DFT results

Task: estimate the DFT-r2SCAN result for a (010)-oriented surface of Pb<sub>2</sub>FeBiO<sub>6</sub> [C2/m, no. 12] (8.5 Å film) (remark: not the ground state).
Answer: surface energy 0.65 J/m²

Task: estimate the MS0 result for a Rh-for-Hf substitution in monoclinic hafnia [P2<sub>1</sub>/c, no. 14] (1 in 8).
Answer: net spin moment of the cell 1 μB and largest spin moment on one atom 0.642 μB

Q: What does DFT-HSE06 give for a neutral S interstitial in CuZnCr4S8 [F222] (28-atom cell)?
A: The density of states within about 0.4 eV of the Fermi level is 0.175 states/eV per atom, the spin polarisation near the Fermi level is 64.03 %, the net spin moment of the cell is 22 μB and the largest spin moment on one atom is 2.888 μB.

Task: estimate the DFT-r2SCAN result for a (001)-oriented surface of Fe<sub>2</sub>Pt [I4<sub>1</sub>/amd, no. 141] (16.9 Å film).
Answer: work function 4.61 eV

Q: What does TM give for HfTiAuCu [P4mm, no. 99] (remark: doubtful: it includes the strain energy of another functional's geometry)?
A: The energy of formation is -0.30 eV per atom.

Q: What does HSE06+D3 give for NbTeSeI<sub>2</sub> [C2/m, no. 12]?
A: The lattice constant a is 7.147 Å, the lattice constant b is 12.22 Å, the lattice constant c is 7.991 Å, the density is 5.746 g/cm³, the mean distance to the nearest neighbour is 2.691 Å and the β of the conventional cell is 113.6 °.

Task: estimate the vdW-DF-C09 result for a (100)-oriented surface of YRh<sub>3</sub>P [I4mm, no. 107] (7.9 Å film).
Answer: density of states within about 0.2 eV of the Fermi level 0.586 states/eV per atom

Task: estimate the DFT-HSE06 result for ScTi<sub>5</sub>N<sub>6</sub> [C2/m, no. 12].
Answer: density of states within about 0.4 eV of the Fermi level 0.310 states/eV per atom

Q: What does DFT-r2SCAN give for a (010)-oriented surface of Fe<sub>11</sub>Si [Cmmm, no. 65] (5.9 Å film)?
A: The net moment is 2.49 μB per atom.

Task: estimate the HSE12 result for Ga<sub>2</sub>AlAsSb<sub>2</sub> [P1, no. 1].
Answer: median energy of the optical transitions 4.397 eV

Q: What does DFT-PBEsol give for Ba<sub>3</sub>In<sub>2</sub>Ge<sub>2</sub> [Immm, no. 71]?
A: The volume is 33.2 Å³ per atom.

Task: estimate the DFT-PBEsol result for BaPt<sub>2</sub>In [R-3m, no. 166].
Answer: elastic constant C13 23.00 GPa, elastic constant C33 86.90 GPa, elastic constant C44 15.67 GPa, Poisson's ratio (Hill average) 0.309, longitudinal speed of sound in a polycrystal 3.058 km/s and transverse speed of sound in a polycrystal 1.609 km/s